Computed values

compound  space group  theory  formation energy [eV/atom]
Mn$_2$Al$_2$SiGe  Imma  PBEsol  -0.29
LiSc3Pd4  Im-3m  LDA  -0.80
Nb$_4$N$_4$SO$_3$  P1  r2SCAN+D3(BJ)-ATM  -1.65
Ca2CdNi2  Immm  PBEsol  -0.19